Computed values

GGA-PBEsol run on Sr2Au [Pnnm], (001) surface, 9.0 Å film finished: work function = 2.74 eV